Calculated properties

TbSc$_{2}$(01$\bar{1}$5) surface (No. 166); DFT (r2SCAN); work function: 3.2 eV
Ag$_{2}$ZnGeTe$_{4}$ (No. 82); hybrid DFT (HSE06); magnetic moment per atom: 0.0 Bohr magnetons per atom
K$_{2}$Mo$_{2}$O$_{7}$ (No. 2); r2SCAN+U; volumetric mass density: 3.61 g/cm^3; energy above the lowest-energy combination of other phases: -20 meV/atom
Sc$_{5}$Ti$_{3}$N$_{8}$ (No. 166); DFT (r2SCAN); enthalpy of formation: -2.1 eV per atom
CoNi(02$\bar{2}$1) surface (No. 166); DFT (r2SCAN); work function: 4.7 eV
pyrochlore Lu$_{2}$Mn$_{2}$O$_{7}$; DFT (r2SCAN); E(lowest non-altermagnetic order) − E(lowest altermagnetic order): -8.6 meV per magnetic atom
Sr2BN2Br (R-3m); DD-RSH-CAM with spin-orbit coupling; calculated E$_{g}$: 4.8 eV
Zr2Co21B6 (Fm-3m), (100) surface; DFT (r2SCAN); specific surface energy: 2.6 J/m2